DFT results

Ir substituting for Al at the metastable form of the coincidence interface of IrAl(110) with O-terminated α-quartz SiO2(0001), one antisite atom per 1.27 nm², 10:6 coincidence of surface cells, 0° rotation, SiO2 strained by 1.4% and -0.6% by DFT-PBEsol (remark: the same calculation in r2SCAN missed its lab check; an idealized interface, with no sites tried inside the SiO2; the partner has distorted; the clean interface may be only metastable; the conductor would break within itself first; the fracture surfaces are metastable; the bare oxygen-rich face may have a lower form) -> change in work of separation per antisite atom from the Rice–Wang model, antisite on the IrAl fracture surface, negative for embrittlement -0.68 eV
Mo(111) with adsorbed SiH2F2 by optB88-vdW//rev-vdW-DF2 (remark: the same calculation in rev-vdW-DF2 missed its lab check; some starts fell apart, so it may be short-lived) -> chemisorption or physisorption energy (negative if bound) -1.41 eV, formation energy (gas-phase references: HF, SiH4, H2) -3.99 eV
rhodium in place of an ruthenium atom in amorphous Ru46W28N26, avg. over sites by DFT-r2SCAN (remark: not checked against measurements; a learned potential made the glass; only 2 sites gave a value) -> E_f of the substitutional defect relative to bulk Rh and bulk Ru -0.03 eV
gas-phase dissociative ionization e⁻ + Al(allyl)2 → Al(allyl) + allyl⁺ + 2 e⁻ by B2GP-PLYP-D3(BJ)//ωB97X-D3(BJ) (remark: not checked against measurements) -> 0 K thermochemical threshold energy 9.14 eV